Task: estimate the PBEsol result for the La-Cu-Au compound La₂Cu₂Au₃ [C2/m] (external pressure of 1 GPa).
Answer: mean atomic volume 19.9 A^3/atom